Sr4SeS3 (space group C2/m), Se vacancy, in the growth that favours it most / r2SCAN+rVV10 with HSE06 band edges (remark: further charges may be stable) / formation energy with Fermi level in mid gap -0.67 eV
scheelite-type potassium pertechnetate, substitutional tungsten on the technetium site (W_{Tc}) / DD-RSH-CAM (remark: further charges may be stable) / transition level above valence band (+1/0) 3.38 eV / transition level below conduction band (+1/0) 3.73 eV / transition level above valence band (0/-1) 3.82 eV / transition level below conduction band (0/-1) 3.29 eV
Sr2AlGeP (space group P21/m, #11), vacancy on the germanium sublattice (V_{Ge}), in the growth that favours it most / r2SCAN+rVV10 with HSE06 band edges (remark: further charges may be stable) / formation energy with Fermi level in mid gap 2.15 eV
SmRbO₂ (space group R3̄m), substitutional magnesium impurity at the samarium site / r2SCAN with HSE06 band edges (remark: further charges may be stable) / emission width at 300 K (electron capture at charge 0) 0.60 eV